## single phosphorus atom on a suspended single-layer 1H-WS2 membrane with one sulfur atom missing from its upper side
transition-state theory on r²SCAN+rVV10 results
remark: not checked against measurements; bonds of the sheet break open; new bonds form within the sheet; a lower path may be missing; the atom probably desorbs more easily than it passes; rough, by a factor of ten or more; no tunnelling
log10 k_pen (s⁻¹), from where it lands from above, 25 °C: -101.2
log10 of the prefactor for crossing the barrier through the sheet in s⁻¹ (from where it lands from above, 25 °C): 12.7
log10 k_pen (s⁻¹), from where it lands from above, 400 °C: -37.7
log10 of the prefactor for crossing the barrier through the sheet in s⁻¹ (from where it lands from above, 400 °C): 12.8

## an O vacancy with added F near the interface of monoclinic HfO2(001) on amorphous SiO2, 0.5 Å into the monoclinic HfO2 from interface 2
HISS results
remark: one site in one model; one charge is only metastable; includes a wider rearrangement of the stack; the same calculation in HSE06 missed its lab check
(-2/-3) charge transition level above the VBM of monoclinic HfO2: 7.03 eV

## a-In-Zn-O (cation ratio In:Zn = 1:1), Zn atom (bonded to 5 O; 3.46 Å from the defect) at an O vacancy with one H 4.1 Å away (charge -1; as H on metal; the missing O was bonded to 2 In and 2 Zn; the metals nearest to the vacant site are Zn at 1.6 Å, In at 1.8 Å, In at 2.5 Å, In at 3.1 Å and Zn at 3.3 Å)
LAK on r²SCAN geometries results
remark: such values missed their lab check; a learned potential made the glass; metals trap two of the electrons, and in HSE06 such forms are almost never as stable as charge +1
electric quadrupole interaction constant C_Q(⁶⁷Zn): -16.0 MHz

## InAlP2 (P-4m2), interstitial Ru
DFT-HSE06 results
remark: a lower state may be missing; less sure for a partly filled d or f shell; a charge may not be stable; this method missed its lab check
transition level ε(1-/0) measured from the VBM: 1.91 eV
transition level ε(1-/0) measured down from the CBM: 0.36 eV
transition level ε(2-/1-) measured from the VBM: 2.05 eV
transition level ε(2-/1-) measured down from the CBM: 0.22 eV

## WF6 adsorbed on hydroxylated tetragonal SrTiO3(001), SrO-ended, with 3.3 OH that bridge two Sr and 3.3 lattice OH per nm², coverage 0.83 per nm², intact
r²SCAN+rVV10 results
remark: the real surface's reconstruction is left out; the surface is metastable, as it has a lower form; a bond of the surface opens
sum of the net atomic Bader charges over the adsorbate: -0.70 e
adsorption-induced vacuum level shift: 1.21 eV

## diffusion of subsurface F toward the Si-terminated ZrSi2(021) surface, lattice axes ordered c < a < b, the least strongly bound of 4.9 F/nm² adsorbed atoms (3 per cell), the others staying on the surface, from its preferred site 2.58 to 5.16 Å below the surface up to its preferred site in the top 2.58 Å
rev-vdW-DF2 results
remark: not checked against measurements; the saddle leads to a state with another adatom moved
overall activation barrier Ea (not ZPE-corrected): 0.49 eV
ZPE correction to the activation energy: -0.02 eV
frequency factor at 300 °C: 6.3e+12 s⁻¹

## galena (PbS), Nb_Pb, growth conditions chosen to minimise the dopant's formation energy, chemical potentials of -1.57 eV (Nb) and 0 eV (Pb) referenced to the elements
r²SCAN+rVV10 with HSE06 band edges results
remark: not checked against measurements
defect formation energy at the valence band maximum (q = +3): -0.28 eV
defect formation energy at mid-gap: 0.93 eV

## rutile MgF2 (P42/mnm), interstitial Fe
DFT-HSE06 results
remark: a lower state may be missing; the guest may have taken a host atom's site; this method missed its lab check
lowest value of q among the stable charge states: -1 e

## rutile GeO2 (P42/mnm), Cu on Ge's site, net spin 2 μB at charge -1 and 1 μB at charge -2
HISS results
remark: such values missed their lab check
E_rel (q = -1, from the q = -2 geometry): 0.94 eV
Huang–Rhys factor on the q = -1 potential energy surface, starting from the q = -2 structure: 13
ħΩ (charge -1, -1/-2 configuration coordinate): 64 meV
E_rel (q = -2, from the q = -1 geometry): 0.98 eV
Huang–Rhys factor on the q = -2 potential energy surface, starting from the q = -1 structure: 14
ħΩ (charge -2, -1/-2 configuration coordinate): 65 meV

## the gas-phase oxidative addition CuI + CH3OH → CuH(CH3O)I
PBE0-D3(BJ)//ωB97X-D3(BJ) results
remark: the same calculation in ωB97M-V missed its lab check on transition metals' reaction enthalpies; a species has a lower, rearranged form; a species is a high-lying triplet, not what would really form
enthalpy of reaction at 298 K: 198.0 kJ/mol

## monoclinic HfO2, Br_O, charge 0, spin 1/2, on the O site with 3 Hf at a mean 2.08 Å, about C1 symmetry, nucleus: O with 4 Hf at 2.12 to 2.21 Å, 2.12 Å from the atom with the most spin
DFT-HSE06 results
smallest-magnitude principal value of the ¹⁷O hyperfine tensor: 2.56 MHz
¹⁷O A-tensor eigenvalue of intermediate magnitude: 3.89 MHz
largest-magnitude principal value of the ¹⁷O hyperfine tensor: -5.88 MHz
core contribution to the ¹⁷O Fermi contact term: 0.87 MHz

## MoN (Pnma), C_i, another low-energy site, C kicks out an N and takes its site, C next to 1 N, host N displaced off lattice sites, 0.52 Å from the nearest ideal N site
DFT-r2SCAN results
remark: rough, from a coarse k-mesh
relaxation volume ΔV_rel: 11.6 Å³

## WC (P-6m2), Hf migration by the vacancy mechanism, on W's site, paired with a vacancy of W
optB86b-vdW on r²SCAN geometries results
remark: the same calculation in r2SCAN missed its lab check; may not be converged with the cell's size
diffusion activation energy at constant vacancy concentration: 3.36 eV

## beta-N4Si3, Ir_Si, charge -1, spin 1, about Cs symmetry, nucleus: Si with 4 N at 1.66 to 1.75 Å, 3.06 Å from the atom with the most spin, mean of 2 alike
r²SCAN on HSE06 geometries results
remark: the ground state is unsure; the isotropic part lacks core polarization
isotropic ²⁹Si hyperfine parameter A_iso: -12.5 MHz
²⁹Si dipolar hyperfine coupling T (A∥ = a_iso + 2T): -0.75 MHz

## clean α-Al2O3(0001), C atom (bonded to H and 2 C; one of 5 alike) of intact adsorbed aniline, adsorbate coverage of 0.73 per nm²
r²SCAN ΔSCF on r²SCAN+rVV10 geometries results
remark: not checked against measurements
core-electron binding-energy shift of C 1s relative to C bonded to H and 2 C in aniline vapour, averaged over 5 such atoms: 0.81 eV
initial-state part of the C 1s shift (relative to C bonded to H and 2 C in gaseous aniline, a mean over 5 such atoms): 1.65 eV
final-state (screening) part of the C 1s shift (relative to C bonded to H and 2 C in gaseous aniline, a mean over 5 such atoms): -0.84 eV

## excess Ir atom in non-crystalline Si2N2O, -1 charge state, Fermi level at the middle of the gap, averaged over supercells using the most stable site in each
DD-PBE0 on r²SCAN geometries results
remark: not checked against measurements; a learned potential made the glass; the guest binds to a flaw of the glass in some cells
insertion energy relative to an isolated Ir atom: -4.19 eV